Simulation summary

| formula | symmetry | case | functional | remark | computed min. direct gap [eV] | expt. |
|---|---|---|---|---|---|---|
| As$_{2}$Se$_{3}$ | No. 62 | - | DFT-LDA | - | 0.669 | As2Se3 (phase not stated): smallest direct gap 2.0 eV (single crystal, 300 K, optical absorption) |
| BaHf2O6Sr | R3m, rhombohedral | cell parameters taken from BaSrTi2O6 | HISS | - | 6.336 | - |
| Na$_{4}$K$_{2}$I$_{5}$Cl | No. 12 | [010]–[001] shear strain: +3.6% | DFT-LDA | doubtful: the differences between the cells may be largely numerical noise or rounding | 3.185 | - |
| BaTi$_{2}$O$_{5}$ | No. 62 | - | mBEEF | - | 3.490 | - |